Q: What does DFT-r2SCAN give for interstitial H near the interface of SiO2 on 4H-SiC(1-100) (5.6 Å into the amorphous SiO2 from interface 2, bonded to 1 O at charge +1, bonded to 1 O at charge -1, Fermi level at the VBM of 4H-SiC, against H2 molecules) (remark: one site in one model; not checked against measurements)?
A: The formation energy, charge state +1 is -0.15 eV.

Q: What does HSE06 (relaxed in HSE06) give for amorphous indium zinc oxide (In:Zn = 1:3 in atomic ratio) with interstitial chlorine (at a site where it rests at charge -1 as a chloride ion, with Cl bonded to Zn at 2.43 Å, Zn at 2.71 Å, Zn at 2.72 Å, In at 2.79 Å, Fermi level at the conduction band minimum, against ½Cl2) (remark: a learned potential made the glass; not checked against measurements; one site in one model; includes a lasting rearrangement of the glass)?
A: The formation energy of the defect in the -1 charge state is -0.19 eV.

Task: estimate the r2SCAN+rVV10//rev-vdW-DF2 result for atomic C adsorbed on Al/Co-terminated CoAl(110) precovered with 6.6 AlCl per nm² (0.91 nm² cell) (remark: the same calculation in rev-vdW-DF2 missed its lab check on clean surfaces; the slab's lower magnetic state isn't used).
Answer: formation energy with CH₄(g) and H₂(g) as reference states 1.81 eV and coverage-induced change in adsorption energy from the clean surface (positive if weaker) 0.31 eV

Q: What does RPBE//rev-vdW-DF2 give for atomic H on H-precovered Rh(211) (11.2 H/nm²) (surface cell area 1.78 nm²) (remark: the same calculation in rev-vdW-DF2 missed its lab check on clean surfaces)?
A: The reaction energy of formation from gaseous H₂ is -0.28 eV.

Task: estimate the RPBE//rev-vdW-DF2 result for SiH₃ adsorbed on Ni-terminated δ-Ni₂Si(100) (axes b < a < c) precovered with 5.7 Cl per nm² (surface cell area 1.05 nm²) (remark: the same calculation in rev-vdW-DF2 missed its lab check on clean surfaces).
Answer: formation energy with SiH₄(g) and H₂(g) as reference states -0.57 eV and coverage-induced change in adsorption energy from the clean surface (positive if weaker) 0.73 eV

Task: estimate the r2SCAN+rVV10//rev-vdW-DF2 result for CH2C(CH)NH adsorbed on Al/Cu-terminated θ-CuAl2(101) (remark: the same calculation in rev-vdW-DF2 missed its lab check; a pose that displaces a surface atom is lower).
Answer: formation energy referenced to gas-phase CH₄, NH₃ and H₂ 3.67 eV

Q: What does optB88-vdW//rev-vdW-DF2 give for CH2OH adsorbed on Mo(110) precovered with 7.1 CO per nm² (1.12 nm² cell) (remark: the same calculation in rev-vdW-DF2 missed its lab check on clean surfaces)?
A: The formation energy referenced to gas-phase CH₄, H₂O and H₂ is 0.49 eV and the coverage-induced change in adsorption energy from the clean surface (positive if weaker) is 0.01 eV.

Q: What does RPBE//rev-vdW-DF2 give for Al(EtCp)Cl adsorbed on Al-terminated Ni2Al3(10-11) (remark: the same calculation in rev-vdW-DF2 missed its lab check)?
A: The formation energy w.r.t. Al(s) + CH₄(g) + HCl(g) + H₂(g) is 6.42 eV.

Q: What does RPBE//rev-vdW-DF2 give for adsorbed CH₂CH₂OH on Ir(111) (cyclopentadienyl precoverage 1.9 nm⁻²) (surface cell area 1.61 nm²) (remark: the same calculation in rev-vdW-DF2 missed its lab check on clean surfaces; the layer has a lower arrangement that the search missed)?
A: The formation energy referenced to gas-phase CH₄, H₂O and H₂ is 2.81 eV.

Q: What does DFT-HSE06 give for amorphous indium germanium oxide (In:Ge = 5:1 in atomic ratio) with interstitial hydrogen (3 sites averaged, each with 1 In about it, Fermi level at EC, relative to ½H₂) (remark: a learned potential made the glass; not checked against measurements)?
A: The ΔEf for q = -1, considering only hydridic H for q = -1 is 1.23 eV.

Task: estimate the rev-vdW-DF2 result for ZrHF₃ on aluminum-terminated D0₂₃-structured ZrAl₃(110) (remark: this method missed its lab check).
Answer: formation energy referenced to solid Zr and gas-phase HF and H₂ -6.79 eV

Q: What does DFT-HSE06 give for O_i near the a-ZrO₂/a-Al₂O₃ interface (depth 5.3 Å in amorphous ZrO₂ measured from interface 1, 3 Zr bonds in the +2 charge state, 3 Zr bonds in the -2 charge state, EF at VBM(a-ZrO₂), chemical potential from isolated O₂) (remark: one site in one model; the defect moves or rebonds away from this site; not converged with the cell's size; its depth differs with its charge; not checked against measurements)?
A: The formation energy, charge state +2 is -1.16 eV.

Task: estimate the DFT-HSE06 result for an O atom in an interstitial position near the boundary between orthorhombic Hf₀.₅Zr₀.₅O₂(100) and amorphous SiO₂ (0.1 Å into the orthorhombic Hf0.5Zr0.5O2 from interface 1, bonded to 2 Hf + 1 Zr at charge +1, bonded to 1 Hf + 1 Si + 1 Zr at charge -2, Fermi level at the VBM of orthorhombic Hf0.5Zr0.5O2, against O2 molecules) (remark: one site in one model; the defect moves or rebonds away from this site; not checked against measurements).
Answer: formation energy, charge state +1 -0.76 eV, formation energy, charge state 0 1.01 eV, formation energy, charge state -1 3.72 eV and formation energy, charge state -2 5.25 eV

Task: estimate the HISS result for an O vacancy near the interface of orthorhombic Hf0.5Zr0.5O2(100) on amorphous Al2O3 (0.1 Å into the amorphous Al2O3 from interface 2, at a site bonded to 2 Al + 1 Hf + 1 Zr, Fermi level at the VBM of orthorhombic Hf0.5Zr0.5O2, against O2 molecules) (remark: one site in one model; a broken-symmetry spin state; not checked against measurements).
Answer: formation energy, charge state -2 18.10 eV

Task: estimate the optB88-vdW//rev-vdW-DF2 result for the CH₃CNH adsorbate on Pt(111) (remark: the same calculation in rev-vdW-DF2 missed its lab check).
Answer: formation energy referenced to gas-phase CH₄, NH₃ and H₂ 1.28 eV

Task: estimate the DFT-HSE06 result for H_i near the a-La₂O₃/a-SiO₂ interface (1.6 Å deep in amorphous La₂O₃ measured from interface 2, +1 state with 1 La and 1 O neighbours, -1 state with 3 La neighbours, EF = E_VBM of a-La₂O₃, relative to free H₂ molecules) (remark: one site in one model; not checked against measurements).
Answer: formation energy, charge state +1 -3.39 eV and formation energy, charge state -1 3.05 eV